DFT results

harmonic transition-state theory on optB88-vdW//rev-vdW-DF2 predicts that the reaction Ru(CH2CHCH2)2(cod)* → Ru(CH2CHCH2)2* + cod* on Ru(0001) (cod: 1,5-cyclooctadiene) (remark: the same calculation in rev-vdW-DF2 missed its lab check on barriers; it probably has a faster way to split; only an estimate, as no saddle converged) has a log10 k_fwd (s⁻¹) at 200 °C of -1.0, a log10 k_fwd (s⁻¹) at 300 °C of 1.8, a log10 k_fwd (s⁻¹) at 400 °C of 3.7, a log10 of the backward rate constant in site⁻¹ s⁻¹ at 300 °C and unit coverages of -18.6 and a log10 of the fraction of gas-phase collisions with the surface that lead to reaction at 300 °C of -2.5.
harmonic transition-state theory on optB88-vdW//rev-vdW-DF2 gives Mo(cyclo-C(CHCH₃)CHCHCHCHCH)* → Mo* + cyclo-C(CHCH₃)CHCHCHCHCH* on Mo(110) (remark: the same calculation in rev-vdW-DF2 missed its lab check on barriers; close to its periodic image, so may depend on the cell's size) a log10 k_fwd (s⁻¹) at 200 °C of 8.0, a log10 k_fwd (s⁻¹) at 300 °C of 8.9, a log10 k_fwd (s⁻¹) at 400 °C of 9.6 and a log10 of the backward rate constant in site⁻¹ s⁻¹ at 300 °C and unit coverages of 6.7.
harmonic transition-state theory on optB88-vdW//rev-vdW-DF2 predicts that the elementary step RhCl(PF₃)₂* + H* ⟶ Rh(PF₃)₂* + HCl* on H-precovered Rh(111) at 12.7 H per nm² (1.57 nm² cell) (remark: the same calculation in rev-vdW-DF2 missed its lab check on clean surfaces' barriers; may be too fast, as any rise to the separated fragments isn't counted) has a log10 of the forward rate constant in s⁻¹ at 200 °C, per site at unit coverages of 1.4, a log10 of the forward rate constant in s⁻¹ at 300 °C, per site at unit coverages of 3.6 and a log10 of the forward rate constant in s⁻¹ at 400 °C, per site at unit coverages of 5.2.
harmonic transition-state theory on optB88-vdW//rev-vdW-DF2 predicts that the reaction SiFCH3* → SiCH3* + F* on Ir(111) (remark: the same calculation in rev-vdW-DF2 missed its lab check on barriers) has a log10 k_fwd (s⁻¹) at 200 °C of 1.2, a log10 k_fwd (s⁻¹) at 300 °C of 3.3, a log10 k_fwd (s⁻¹) at 400 °C of 4.7 and a log10 of the backward rate constant in site⁻¹ s⁻¹ at 300 °C and unit coverages of 12.8.